DFT results

the gas-phase protolysis MoO(OH)3Cl + H2O → MoO(OH)4 + HCl by ωB97X-D3(BJ) → Mo-Cl distance (reacting bond in the first reactant) 2.39 Å, Mo-Cl Mayer bond order (reacting bond in the first reactant) 0.86, Hirshfeld charge on the Mo in the first reactant 0.99 e, H-O distance (reacting bond in the second reactant) 0.96 Å, H-O Mayer bond order (reacting bond in the second reactant) 1.00
reaction of MoH3Cl2 with H2 to form MoH4Cl and HCl in the gas phase by ωB97X-D3(BJ) → Mo-Cl distance (reacting bond in the first reactant) 2.22 Å, Mo-Cl Mayer bond order (reacting bond in the first reactant) 1.10, Hirshfeld charge on the Mo in the first reactant 0.53 e, H-H distance (reacting bond in the second reactant) 0.76 Å, H-H Mayer bond order (reacting bond in the second reactant) 1.00
transition state of the gas-phase ligand exchange MoOCl4 + Al(N(CH3)2)3 → MoO(N(CH3)2)Cl3 + Al(N(CH3)2)2Cl, singlet pathway by ωB97X-V → Mo-Cl distance (breaking bond) 2.63 Å, Mo-Cl Mayer bond order (breaking bond) 0.60, Al-N distance (breaking bond) 2.01 Å, Al-N Mayer bond order (breaking bond) 0.53, Mo-N distance (forming bond) 2.21 Å, Mo-N Mayer bond order (forming bond) 0.61
gas-phase abstraction reaction of MoO2Cl2 with GeH3 to give MoO2Cl and GeH3Cl by ωB97X-D3(BJ) → Mo-Cl distance (reacting bond in the first reactant) 2.24 Å, Mo-Cl Mayer bond order (reacting bond in the first reactant) 1.00, Hirshfeld charge on the Mo in the first reactant 0.89 e